At the r2SCAN level, ScInBi₂O₆ (space group R3, No. 146) (+2.25% shear deformation between [0001] and [112̄0]) (remark: doubtful) shows an electron effective mass m* of 0.73 m_0.